First-principles data

r²SCAN-D4/SMD//B3LYP-D4 run on the aqueous cleavage of the Si-O bond of SiF3-OSiH3 (a cluster model of SiO2) by HF with HCl, 3 further explicit waters, etchant at 1 mol/L, its parts already together, associative path (remark: this method missed its lab check) finished: ΔG(separated reactants → reactant complex) at 25 °C = 22.6 kJ/mol, Gibbs free energy difference ΔG at 25 °C of transition state 1 (Si-F formation accompanied by H transfer) with respect to the sum of the isolated reactants = 34.0 kJ/mol, relative free energy ΔG of the adduct IM1 at 25 °C (separated reactants taken as zero) = 23.9 kJ/mol, relative free energy at 25 °C of the adduct formed as the second intermediate, with the sum of the isolated reactants set to zero = 32.1 kJ/mol, free energy of adduct intermediate IM3 with respect to the isolated reactants at 25 °C = 16.8 kJ/mol, Gibbs free energy of TS4 (Si–O cleavage and H transfer) relative to the separated reactants at 25 °C = 40.2 kJ/mol
r²SCAN-D4/SMD//B3LYP-D4 run on aqueous oxidation of the Si-Si bond of Si(SiH3)(NH2)(OH)-SiH3 (a cluster model of silicon with nitrogen) by peracetic acid, 3 further explicit waters, etchant at 1 mol/L, multistep oxidation (remark: this method missed its lab check) finished: ΔG(separated reactants → reactant complex) at 25 °C = 9.7 kJ/mol, G(TS1) − G(separated reactants) for Si–O formation at 25 °C = 33.8 kJ/mol, free energy of the adduct intermediate relative to the isolated reactants at 25 °C = -15.6 kJ/mol, Gibbs energy of the second transition state relative to the separated reactants (2 Si-O bonds form, Si-Si breaks and O-O breaks, 25 °C) = -16.7 kJ/mol, G(product complex) − G(separated reactants) at 25 °C = -536.5 kJ/mol
ωB97M-V/C-PCM//B3LYP-D4 run on aqueous-phase scission of the silicon–germanium bond in SiH3-GeH3 (a molecular model for SiGe) by HF, 3 further explicit waters, etchant at 1 mol/L, associative path (remark: this method missed its lab check) finished: ΔG(separated reactants → reactant complex) at 25 °C = 39.9 kJ/mol, ΔG_TS1 vs. isolated reactants (Si–F bond making plus 2 H transfers, T = 25 °C) = 89.9 kJ/mol, free energy of the adduct intermediate relative to the isolated reactants at 25 °C = 90.0 kJ/mol, ΔG_TS2 (Si-Ge breaking + 2 H transfers, T = 25 °C, relative to the free reactants) = 94.0 kJ/mol, G(product complex) − G(separated reactants) at 25 °C = -42.5 kJ/mol
ωB97M-V/SMD//B3LYP-D4 run on aqueous cleavage of the B-O bond of B(OH)2-OH by H2O2 (keeping its O-O bond), 3 further explicit waters, etchant at 1 mol/L, associative path (remark: this method missed its lab check) finished: ΔG(separated reactants → reactant complex) at 25 °C = 24.8 kJ/mol, relative free energy ΔG of the adduct IM1 at 25 °C (separated reactants taken as zero) = 62.0 kJ/mol, relative free energy at 25 °C of the adduct formed as the second intermediate, with the sum of the isolated reactants set to zero = 47.0 kJ/mol, ΔG(separated reactants → B-O cleavage TS3) at 25 °C = 52.7 kJ/mol, G(product complex) − G(separated reactants) at 25 °C = 29.2 kJ/mol